DFT results

Compound & Symmetry & Case & Method & Remark & Result \\
\hline
TaPt3S2Se6 & #6 & (010)-plane biaxial strain: +2%, cell clamped out of plane & PBE+D3(BJ) & - & average DOS within approximately ±0.4 eV of the Fermi level 0.246 states/eV per atom; total energy per atom referenced to zero strain 5.974 meV per atom; mean biaxial stress (tension positive) 2.246 GPa \\
TlInNP & #160 & at a pressure of 3 GPa & DFT (PBE) & doubtful & average v_F 3.972 10⁵ m/s \\